Computed values

Crystal  Space group  System  experiment  Method  Atomisation energy per atom [eV per atom]
CoLuC2  #38  -  -  DFT (r2SCAN)  6.42
cubic vacancy-ordered double perovskite Rb2TeI6  -  -  -  r2SCAN+rVV10  2.31
CoB  #62  -  -  r2SCAN+rVV10  5.95
C14 Mn2Ta  -  -  -  DFT (r2SCAN)  4.88
KH3Se2O6  #60  -  -  DFT (r2SCAN)  3.59
CeIr2  Fd-3m  -  -  DFT (r2SCAN)  6.90
Cd3Cs2Te4  #72  -  -  DFT (r2SCAN)  2.41
Yb  #225  -  Yb (phase not stated): cohesive energy 36.5 kcal/mol (heat of vaporization at 0 K)  r2SCAN+rVV10  2.24
Pb2Pd  #140  -  -  DFT (r2SCAN)  3.45
tetradymite-type Sb2Te2Se  R-3m  -  -  r2SCAN+rVV10  2.86
PtLa  #63  -  -  DFT (r2SCAN)  6.08
KSbSe2  #2  -  -  DFT (r2SCAN)  2.93
Bi7O5F11  C2  -  -  DFT (r2SCAN)  3.90
antifluorite Na2Te  -  on the r2SCAN+rVV10 structure  cohesive energy 2.52 eV per atom (heats of formation)  AFQMC  2.67
cooperite (PtS)  -  -  cohesive energy 921 kJ/mol (heats of formation)  DFT (r2SCAN)  4.84
SnF4  #139  on the r2SCAN+rVV10 structure  cohesive energy 3.69 eV per atom (heats of formation)  diffusion Monte Carlo  4.08